At the r²SCAN level, LaSe$_{2}$F (P$\bar{1}$) shows a B$_{0}$ of 47 GPa.

According to r²SCAN, Eu$_{3}$O$_{4}$Br (Cmcm) has a B$_{0}$ of 98 GPa.

At the r²SCAN+rVV10 level, InGaS$_{2}$ (C2/c) shows a B$_{0}$ of 27 GPa.

According to r²SCAN, Hf2CuAg (P4mm) has a B$_{0}$ of 131 GPa.

According to r²SCAN, HfTiMoCo (P4mm) has a B$_{0}$ of 159 GPa.

At the r²SCAN level, LiSrAs (Pnma) shows a B$_{0}$ of 42 GPa.

According to r²SCAN+U, AgCuNiF6 (P-31c) has a B$_{0}$ of 70 GPa.

At the r²SCAN level, Ti$_{2}$Mn$_{2}$RhIrSi$_{2}$ (P$\bar{4}$m2) shows a B$_{0}$ of 249 GPa.

According to r²SCAN, Sc$_{3}$MgC$_{4}$ (Immm) has a B$_{0}$ of 146 GPa.

At the r²SCAN level, MnPd$_{3}$Pt$_{2}$ (Cmmm) shows a B$_{0}$ of 197 GPa.

According to r²SCAN, copper(II) orthoarsenate (P$\bar{1}$) has a B$_{0}$ of 68 GPa.

According to r²SCAN+rVV10, BaSn$_{3}$S$_{6}$ (P2$_{1}$/m) has a B$_{0}$ of 51 GPa.